Computed values

r2SCAN with HSE06 band edges gives a bismuth antisite on the strontium site (Bi_Sr) in Sr₂Bi₂O₇ (Imma) (site 4a at 0 0 0) (remark: further charges may be stable) an unpaired-electron count n_unp at a net charge of +2 of 1 and an unpaired-electron count n_unp at a net charge of +1 of 0.00.